Calculations on the cubic calcium indate (100) surface in Fd-3m (a half-occupied layer of Ca termination above 2 O) with r2SCAN yield a surface energy averaged over both terminations of 1.05 J/m^2, a position of filled surface states above the valence band edge of 0.31 eV and an average tensile surface stress (τ_11 + τ_22)/2 of 1.5 N/m.
With r2SCAN, we obtain for the (100) surface of Sc5RuAl4 in P4/mmm (ending in Al (out of RuAl4) over 5 Sc and, on the other side, ending in RuAl3 (out of RuAl4) over 5 Sc) a surface energy averaged over both terminations of 1.82 J/m^2 and an average tensile surface stress (τ_11 + τ_22)/2 of 1.0 N/m.
With r2SCAN, we obtain for the cubic Mg3ZnO4 (310) surface in Pm-3m (MgZnO2 termination above Mg2O2 and, on the other side, Mg2O2 termination above MgZnO2) a surface energy averaged over both terminations of 1.47 J/m^2, a position of filled surface states above the valence band edge of 0.14 eV, an unoccupied surface-state position below the conduction band edge of 0.87 eV and an average tensile surface stress (τ_11 + τ_22)/2 of 2.2 N/m.
With r2SCAN+rVV10, we obtain for the (100) surface of Y6Si2TeSe3 in C2/m (ending in Se over Y2Si and, on the other side, ending in Y over TeSe) a surface energy averaged over both terminations of 0.78 J/m^2 and an average tensile surface stress (τ_11 + τ_22)/2 of 1.4 N/m.
With r2SCAN, we obtain for the (110) surface of Ti4NbC4 in I4/m (ending in TiC over C and, on the other side, ending in Nb over TiC) a surface energy averaged over both terminations of 2.83 J/m^2 and an average tensile surface stress (τ_11 + τ_22)/2 of 1.4 N/m.
With r2SCAN, we obtain for the orthorhombic Ba4Y2Cu5FeO14 (110) surface in Cmmm (Ba termination above CuO and O and, on the other side, O termination above O and YFe) a surface energy averaged over both terminations of 1.19 J/m^2 and an average tensile surface stress (τ_11 + τ_22)/2 of 1.5 N/m.
Calculations on the (0001) surface of C14 ZrAl2 in P63/mmc (ending in 3 Al over Zr and, on the other side, ending in Zr over Al) with r2SCAN yield a surface energy averaged over both terminations of 1.67 J/m^2 and an average tensile surface stress (τ_11 + τ_22)/2 of 1.6 N/m.
With r2SCAN, we obtain for the triclinic MgMnV(PO4)2F2 (001) surface in P-1 (a half-occupied layer of MgMn termination above O) a surface energy averaged over both terminations of 1.11 J/m^2 and an average tensile surface stress (τ_11 + τ_22)/2 of -0.5 N/m.
Calculations on the orthorhombic BaAl2Si3O4N4 (021) surface in Cmc21 (a half-occupied layer of Ba termination above Si and, on the other side, a half-occupied layer of Ba termination above Al) with r2SCAN yield a surface energy averaged over both terminations of 1.95 J/m^2 and an average tensile surface stress (τ_11 + τ_22)/2 of 1.0 N/m.
Calculations on the tetragonal Mg2FeIr5B2 (310) surface in P4/mbm (Mg termination above Mg and B and, on the other side, Fe2Ir2B2 termination above Mg) with r2SCAN yield a surface energy averaged over both terminations of 2.37 J/m^2 and an average tensile surface stress (τ_11 + τ_22)/2 of 1.6 N/m.
Calculations on the monoclinic Pd7Se2 (100) surface in P21/c (a half-occupied layer of Pd termination above Pd and, on the other side, a half-occupied layer of Pd termination above Pd and Se) with r2SCAN yield a surface energy averaged over both terminations of 1.05 J/m^2 and an average tensile surface stress (τ_11 + τ_22)/2 of 1.1 N/m.
Calculations on the tetragonal vanadium antimonate (101) surface in I41md (a half-occupied layer of O termination above SbO2 and, on the other side, a half-occupied layer of O termination above Sb) with r2SCAN yield a surface energy averaged over both terminations of 0.74 J/m^2 and an average tensile surface stress (τ_11 + τ_22)/2 of 0.0 N/m.